formula	symmetry	functional	unscreened Drude plasma frequency ħω_p [eV]	minimum unscreened plasma energy over polarizations [eV]	lowest plasmon frequency [eV]	quasi-static Q_LSPR (−ε_1/ε_2) at 633 nm	solar absorptance of an opaque sample [%]	fraction of daylight transmitted by a 10-nm-thick film [%]
tetragonal AgPd₂As	P4/mmm, no. 123	DFT (r2SCAN)	5.68	5.15	15.93	0.53	35	27
monoclinic AlCuLa₂	P2₁/m, no. 11	DFT (r2SCAN)	2.61	2.21	11.67	0.23	41	23